Computed values

HSE06 predicts that the Pd-In compound Pd3In in P63/mmc has a calculated energy band gap of 0.00 eV.
r2SCAN gives Ga(Si) in Hf5Si3 (hafnium silicide) in P63/mcm (on 1 of 12 sublattice sites) an energy of substitution of 0.61 eV.
PBEsol predicts that Te(Sb) (site 3 of 3) in Ga7As2Sb5 in I-4m2 (on 1 of 10 sublattice sites) has an energy of substitution of 0.26 eV.
PBEsol gives neutral Sc(Ag) (next to 11 Ag and 1 Sc) in Sc-Ag compound ScAg8 in I4/mmm (27-atom host supercell) a DOS within ~0.4 eV of E_F of 0.505 states/eV per atom.